Compound & Symmetry & Case & Theory & Remark & Result \\
\hline
N-substituted TiO$_{2}$ (rutile phase, 2 N replacing O, 1 O vacancy, 16 f.u. cell) & - & most stable configuration found, cell and ions fully relaxed, Cm symmetry, ideal rutile axes (a ≤ b) & PBEsol on r²SCAN+rVV10 geometries & not checked against measurements & site-averaged aa component of the N Born effective charge tensor -3.12 e; average Born effective charge of N along the b axis -3.12 e; average Born effective charge of N along the c axis -4.19 e \\
the reaction (CH3)3CN* → CH3C(CH2)(CH3)N* + H* on W(110) & - & - & RPBE//rev-vdW-DF2 & - & activation energy (E$_{a}$) relative to the adsorbed reactant state 0.98 eV \\
gas-phase reaction cyclo[CH(SiI3)CHCHCHCH] → cyclo[CHCHCHCHCHI] + SiI2 & - & - & transition-state theory on CCSD(T)//PBE0-D3(BJ) with Lindemann falloff & the same calculation in ωB97M-V missed its lab check on main-group rates; the saddle lies below the separated products & log10 k(T, p) in s⁻¹ for T = 300 °C, p = 100 Pa, bath gas N$_{2}$ -10.9 \\
pyridine adsorbed on bare anatase TiO2(101) & - & 0.86 intact molecules per nm² & r²SCAN+rVV10 & - & net charge of the adsorbed species by Bader partitioning 0.10 e; vacuum-level change caused by the adsorbate -1.19 eV \\
NHN* → N$_{2}$* + H* on Ir(111) & - & - & harmonic transition-state theory on r²SCAN+rVV10//rev-vdW-DF2 & the same calculation in rev-vdW-DF2 missed its lab check on barriers; the saddle is mainly another motion than the bond's breaking & log10 of the forward rate constant in s⁻¹ at 200 °C 6.1; log10 of the forward rate constant in s⁻¹ at 300 °C 7.4; log10 of the forward rate constant in s⁻¹ at 400 °C 8.4; log10(k$_{rev}$/s⁻¹) at 300 °C, per site at unit coverages -4.2 \\
hydrogen-covered GaN(0001) & - & reaction GaH(g) + H* → GaH2* (insertion in a surface bond) at a surface Ga atom, three-quarters of the surface atoms H-terminated, A = 1.05 nm² per cell & transition-state theory on ωB97M-V//r²SCAN+rVV10 & not checked against measurements & decadic logarithm of the rate per available site in 1/s, from the gas phase over the barrier, at 1 Torr and 900 °C 4.3; decadic logarithm of the rate per available site in 1/s, from the gas phase over the barrier, at 1 Torr and 1100 °C 4.2; log k (base 10, s⁻¹) referenced to the adsorbed state, T = 700 °C 3.8; log k (base 10, s⁻¹) referenced to the adsorbed state, T = 900 °C 5.4; log k (base 10, s⁻¹) referenced to the adsorbed state, T = 1100 °C 6.6 \\
initially bare AlN(10$\bar{1}$0), after replacing 1.1 N per nm² by 3 Br each & - & reaction N(surface) + 3/2 Br2(g) → 3 Br(surface) + 1/2 N2(g), simulation cell with a 0.93 nm² cross-section parallel to the surface & RPBE//r²SCAN+rVV10 & not checked against measurements & cumulative average reaction energy up to this coverage, starting from zero -4.54 eV \\
SiBrCl$_{3}$ on the Si-terminated (110) surface of Mo$_{3}$Si & - & - & rev-vdW-DF2 & this method missed its lab check on binding energies; an adsorbed state has a lower form, perhaps behind a barrier & adsorption free energy in the harmonic approximation at 200 °C and 10 Pa 0.74 eV; adsorption free energy in the harmonic approximation at 300 °C and 10 Pa 0.99 eV; adsorption free energy in the harmonic approximation at 400 °C and 10 Pa 1.24 eV \\
β-Si3N4 & P63/m & Mn on Si's site, charge 0, spin 3/2, about Cs symmetry, nucleus: Si with 4 N at 1.72 to 1.74 Å, 3.07 Å from the atom with the most spin & PBEsol on HSE06 geometries & the isotropic part lacks core polarization & ²⁹Si isotropic hyperfine coupling constant -2.60 MHz; A$_{dip}$(²⁹Si) (A∥ = A$_{iso}$ + 2A_dip) -0.55 MHz \\
corundum (Al$_{2}$O$_{3}$) & - & aluminum-site germanium (Ge$_{\mathrm{Al}}$), q = -1, defect density 1×10²⁰ cm⁻³, without phonon-carrier scattering & HSE06 (partly with r²SCAN force constants) + T-matrix and Boltzmann transport & the same calculation in r2SCAN missed its lab check on dopants that give free carriers; the defect's scattering is probably a little low & 300 K lattice thermal conductivity k$_{⊥c}$ 27.0 W/(m·K); lattice thermal conductivity along the c axis at 300 K 27.3 W/(m·K) \\
reaction CF$_{3}$CH$_{2}$CHF$_{2}$⁺(g) → CHF$_{2}$CH$_{2}$(g) + CF$_{3}$⁺(g) & - & parent molecule: 1,1,1,3,3-pentafluoropropane & ωB97M-V//ωB97X-D3(BJ) & not checked against measurements; the ion is at best metastable & dissociation energy at 0 K 1.24 eV \\
gaseous tetramethoxysilane (Si(OMe)4) & - & C atom (bonded to 3 H and O; one of 4 alike), single molecule in vacuum & r²SCAN ΔSCF on r²SCAN+rVV10 geometries & - & C 1s XPS binding energy on the vacuum scale with single-line experimental calibration 292.24 eV; shift in C 1s core ionisation energy relative to carbon attached to 4 H in CH$_{4}$ gas 1.40 eV; initial-state term of ΔE$_{B}$(C 1s) relative to C attached to 4 H in CH$_{4}$ gas 1.79 eV; C 1s core-level shift minus its initial-state part, relative to C bonded to 4 H in gas-phase CH$_{4}$ -0.39 eV \\
the reaction RhCl(PF3)2* + BH2* → Rh(PF3)2* + BH2Cl* on Rh(111) & - & - & harmonic transition-state theory on optB88-vdW//rev-vdW-DF2 & the same calculation in rev-vdW-DF2 missed its lab check on barriers; further bonds break past the saddle & 200 °C forward rate constant per site at unit coverages, log10(k/s⁻¹) 7.7; 300 °C forward rate constant per site at unit coverages, log10(k/s⁻¹) 8.6; 400 °C forward rate constant per site at unit coverages, log10(k/s⁻¹) 9.2; log10(k$_{rev}$/s⁻¹) at 300 °C, per site at unit coverages 11.4 \\
HfZrO4 & Pc & F on O's site next to N on O's site, an ordered alloy, in its lowest form at each charge & DFT-r2SCAN & not checked against measurements & minimum principal component of the elastic dipole tensor for q = 0 (positive = expansive) -1.7 eV; intermediate eigenvalue of the elastic dipole tensor in charge state 0 (positive for lattice expansion) 4.6 eV; highest principal component of the elastic dipole tensor, P$_{max}$ (charge state 0, positive for expansion of the host) 6.1 eV \\
Cu(111) (clean surface) & - & reaction CoCp2 → C10H9Co* + H* (by C-H scission; CoCp2 = bis(cyclopentadienyl)cobalt) at a full inhibitor layer of butanethiol (bound by BuSH → C4H9S* + ½ H2; 6.1 per nm²), A = 1.48 nm², P = 10 Pa & transition-state theory on optB88-vdW//r²SCAN+rVV10 & not checked against measurements; a structure isn't fully relaxed; a surface atom is drawn up, over an unknown barrier; from a constrained structure, not a true saddle; includes a rearrangement of the surface; the inhibitors move aside, over an unknown barrier; with estimated vibrations & decadic logarithm of the rate coefficient in s⁻¹ for reaction out of the adsorbed state at 250 °C -23.5 \\
4-hydroxypent-3-en-2-one adsorbed on the bare Pt(111) surface & - & 0.94 intact molecules per nm² & r²SCAN+rVV10 & this method missed its lab check & adsorption energy E$_{ads}$ (negative = exothermic) -1.53 eV \\